{"compound": "orthorhombic Au3Ba2Si", "space_group": "Pmm2", "system": "neutral Si antisite on the Au site (next to 3 Au), 24 atoms per supercell", "method": "PBEsol", "electronic DOS in a window of about ±0.4 eV centered on the Fermi energy [states/eV per atom]": 0.555}
{"compound": "trigonal Mo3NbN4", "space_group": "P3m1", "system": "C replacing N (site 4 of 8), x_C = 12.5%", "method": "r2SCAN+D3(BJ)-ATM+SOC", "electronic DOS in a window of about ±0.4 eV centered on the Fermi energy [states/eV per atom]": 0.400}
{"compound": "TiVRu", "space_group": "I4mm", "system": "Hf substituting for Ti, 1 in 9", "method": "HSE06", "electronic DOS in a window of about ±0.4 eV centered on the Fermi energy [states/eV per atom]": 0.359}
{"compound": "ε-indium monoselenide", "system": "Au replacing In (site 2 of 2), 1-in-16 replacement", "method": "LDA", "remark": "doubtful: it includes the strain energy of another functional's geometry", "substitution energy [eV]": 1.67}
{"compound": "NaBS2", "space_group": "R-3c", "system": "As substituting for S (2-fold site), 1 in 24", "method": "HSE06", "substitution energy [eV]": 2.67}
{"compound": "monoclinic SnKFBr2", "space_group": "P21/m", "system": "atomically thin sheet, 2-layer-thick film", "method": "LDA", "IP [eV]": 6.11}
{"compound": "Cs2Sb", "space_group": "Pnma", "method": "LDA", "remark": "doubtful: the gap is so narrow that the bands may be crossed or inverted", "calculated minimum vertical band gap [eV]": 0.081}
{"compound": "BeHg3S4", "space_group": "I-42m", "system": "(100) surface, 5.6 Å film", "method": "HSE06", "calculated minimum vertical band gap [eV]": 2.024}
{"compound": "orthorhombic PdRh2La2", "space_group": "Immm", "method": "PBEsol", "frequency of the lowest Γ-point optical mode (negative values denote imaginary frequencies) [1/cm]": 60.64}
{"compound": "orthorhombic InLa3O6", "space_group": "Cmc21", "system": "P replacing O (site 4 of 4), 1-in-24 replacement", "method": "DD-r2SCANH", "calculated largest gap near EF [eV]": 2.705, "calculated E_gap (HOMO-LUMO) [eV]": 2.705, "total magnetization of the cell [μ_B]": 1, "largest on-site spin moment [μ_B]": 0.529}
{"compound": "rhombohedral CrLiSe2(11-20) surface", "space_group": "R-3m", "system": "film 11.0 angstroms in thickness", "method": "r²SCAN", "net magnetic moment μ [μB/atom]": 0.75}
{"compound": "hexagonal Y2PTe(11-20) surface", "space_group": "P63/mmc", "system": "film 6.1 angstroms in thickness", "method": "HSE06", "calculated VBM–CBM gap [eV]": 0.00}
{"compound": "tetragonal PtIr3", "space_group": "P4/mmm", "method": "r²SCAN", "cell volume per atom [Å³/atom]": 14.5}
{"compound": "hexagonal AlZnCuY3Mg3", "space_group": "P-6", "system": "Lu replacing Y, 1-in-9 replacement", "method": "optB86b-vdW", "electronic DOS in a window of about ±0.4 eV centered on the Fermi energy [states/eV per atom]": 0.772}
{"compound": "trigonal Ga2In2PSb3(11-20) surface", "space_group": "P3m1", "system": "film 8.7 angstroms in thickness", "method": "EV93", "calculated VBM–CBM gap [eV]": 1.23}
{"compound": "scheelite-type KTcO4", "space_group": "I41/a", "system": "(001) surface, 9.4 Å film", "method": "LDA", "remark": "doubtful: it includes the strain energy of another functional's geometry", "γ_surf [J/m^2]": 0.30}
{"compound": "hexagonal Ag7Pt2", "space_group": "P-62m", "method": "LAK", "electronic DOS in a window of about ±0.4 eV centered on the Fermi energy [states/eV per atom]": 0.313}
{"compound": "triclinic Ga8Se3S5", "space_group": "P1", "system": "Cl replacing Se (site 1 of 3), 1-in-6 replacement", "method": "HSE06+D3(BJ)", "substitution energy [eV]": 0.90}
{"compound": "Fe2PtAu", "space_group": "P4/mmm", "system": "(110) surface, 3.8 Å film", "method": "LDA", "remark": "doubtful: it includes the strain energy of another functional's geometry", "γ_surf [J/m^2]": 2.52}
{"compound": "orthorhombic Rh3Sr2Sb4(001) surface", "space_group": "Fmmm", "system": "film 6.6 angstroms in thickness", "method": "HSE06", "calculated VBM–CBM gap [eV]": 0.00}
{"compound": "trigonal Ru2CaO6", "space_group": "P-31m", "method": "MACE-MPA-0 (machine-learned potential)", "frequency of the lowest Γ-point optical mode (negative values denote imaginary frequencies) [1/cm]": 104.0}
{"compound": "monoclinic ReMo3WS10", "space_group": "Cm", "system": "atomically thin sheet, 1 layer thick", "method": "r2SCAN+D3(BJ)-ATM", "formation energy from the elements [eV per atom]": -0.86}
{"compound": "orthorhombic Zn3AuCa(110) surface", "space_group": "Cmcm", "system": "film 20.5 angstroms in thickness", "method": "r²SCAN", "γ_surf [J/m^2]": 0.81}
{"compound": "orthorhombic Hg3CdS2TeSe", "space_group": "Amm2", "method": "Stillinger-Weber (force field)", "transverse elastic wave velocity in the polycrystal [km/s]": 1.712, "Debye temperature from elastic constants [K]": 188.5}